DFT results

With DD-PBE0 on HSE06 geometries, we obtain for Sn substituting for Hf complexed with an interstitial Cu atom in monoclinic hafnium oxide [#14] (charge 0, spin 1/2, about C1 symmetry, nucleus: O with 2 Hf at 2.02 to 2.12 Å and 1 Sn at 2.17 Å, 2.17 Å from the atom with the most spin) (remark: this charge is never the stable one) a ¹⁷O isotropic hyperfine coupling constant of -91.8 MHz, an axial component of the ¹⁷O hyperfine tensor, (A∥ − A_iso)/2 of -13.1 MHz, an electric quadrupole interaction constant eQV_zz/h of O-17 of -1.94 MHz and an integrated spin magnetization in the atom's Voronoi volume of 0.085 electrons.
With PBEsol on HSE06 geometries, we obtain for Sc on Zr's site next to Ta on Zr's site in monoclinic ZrO2 [P21/c] (charge -1, spin 1/2, about C1 symmetry, nucleus: O with 1 Ta at 2.17 Å and 3 Zr at 2.17 to 2.28 Å, 2.17 Å from the atom with the most spin) a ¹⁷O isotropic hyperfine coupling constant of 1.68 MHz, an axial component of the ¹⁷O hyperfine tensor, (A∥ − A_iso)/2 of -2.92 MHz, an electric quadrupole interaction constant eQV_zz/h of O-17 of -1.05 MHz and an integrated spin magnetization in the atom's Voronoi volume of 0.032 electrons.